Simulation summary

amorphous InGaZnO4 with 6.9 OH per nm², reaction O-H* + O-TiCl3* → (O)2TiCl2* + HCl (later ligand exchange; following O-H* + TiCl4 → O-TiCl3* + HCl; the grafted Ti is bonded to one O and one OH of the surface), 1.16 nm² cell by r2SCAN+rVV10 (remark: one patch of a glass that a learned potential made) -> TS bond length of the new H-Cl bond 1.72 Å, TS bond length of the scissile O-H bond 1.08 Å, TS bond length of the scissile Ti-Cl bond 3.26 Å